When Ru at the Al position (Ru(Al)) in Al2MgO4 spinel in Fd-3m, no. 227 is calculated with DD-RSH-CAM, the shortest Ru–O bond length, q = -1 is 2.10 angstrom, the ruthenium displacement from the lattice site in the -1 charge state is 0.00 angstrom, the shortest Ru–O bond length, q = -2 is 2.16 angstrom and the ruthenium displacement from the lattice site in the -2 charge state is 0.00 angstrom.